Computed values

PBEsol gives In6P3As2Sb (P-4m2) a lowest ω_opt(Γ) (< 0 if imaginary) of 33.80 cm^-1, a mean phonon thermal conductivity κ_ph at a temperature of 300 K of 13.74 W/m-K, an in-plane (⊥ c) lattice thermal conductivity at 300 K of 15.55 W/m-K, a c-axis lattice thermal conductivity at 300 K of 10.10 W/m-K and a mean κ_lat of the monoisotopic crystal at T = 300 K of 13.78 W/m-K.
SG4 predicts that Mo8Pd (I4/mmm) (using the Nb8Pd cell parameters) has a mean density of states in a window of roughly ±0.2 eV centred on E_F of 1.041 states/eV per atom.
HSE06+D3 gives bismuth selenide chloride (P3m1) a cell volume per atom of 30.4 Å³ per atom.
PET-OMat-S (machine-learned potential) gives Al5P2AsSb2 (R3m) a lowest ω_opt(Γ) (< 0 if imaginary) of 39.68 cm^-1.
r2SCAN gives MgZr (P4/nmm) a calculated electronic band gap of 0.00 eV.
rVV10 gives CuC2N2Se2 (P-1) a lowest ω_opt(Γ) (< 0 if imaginary) of 44.74 cm^-1.
PBEsol predicts that CdTi4SnC2 (P-6m2) (remark: without LO-TO splitting) has a highest Γ-point phonon frequency of 641 cm^-1.
r2SCAN gives gamma-trisilicon tetranitride (Fd-3m) (+5.4% [001]/[110] shear strain) a ⟨d_NN⟩ of 1.797 angstrom, a minimum first-shell distance around N of 1.740 angstrom and a longest center-to-vertex distance in the N coordination polyhedron of 1.883 angstrom.